Ni on Hf's site in monoclinic HfO2 in P21/c (net spin 1 μB at charge -1 and 2 μB at charge -2) was studied in HISS (remark: the spin is unsure; the host also self-traps holes; such values missed their lab check), where its E_em^vert (h⁺ capture, initial q = -2) equals 0.55 eV and its vertical optical transition energy for hole ionization at q = -1 equals 3.12 eV.
A vacancy of Ga in wurtzite GaN in P63mc (net spin 1 μB at charge -2 and 0 μB at charge -3) was studied in HSE06 (remark: such energies were too low in their lab check), where its vertical emission energy for radiative electron capture at charge state -2 equals 0.36 eV, its vertical optical ionization energy, electron to the conduction band, initial charge state -3 equals 1.56 eV, its E_em^vert (h⁺ capture, initial q = -3) equals 1.65 eV and its vertical optical transition energy for hole ionization at q = -2 equals 2.85 eV.